IrAsTe [Pmn2_1], -2% (100) biaxial strain
functional: SCAN+rVV10
calculated band gap: 0.39 eV

Ca4H6BrCl [C2/m], +1.5% equibiaxial strain in (010), other strain components zero
functional: DD-RSH-CAM
calculated band gap: 3.42 eV

Ti4GaSnN2 [P-6m2]
functional: HSE06 hybrid DFT
calculated band gap: 0.00 eV

PbSi4C5 [I-4]
functional: GLLB-SC
calculated band gap: 3.25 eV

CaMg2S3 [C2/m]
functional: GGA-PBEsol
calculated band gap: 2.66 eV

ZrOSe [P4/nmm], in the unit cell of ZrOS
functional: WC
calculated band gap: 0.22 eV

B3N2As [I-4m2], uniaxial strain ∥ [001]: -1.2%
functional: HSE06 hybrid DFT
calculated band gap: 1.81 eV

Gd2Si2O7 [C2/m]
functional: DD-r2SCANH
calculated band gap: 7.72 eV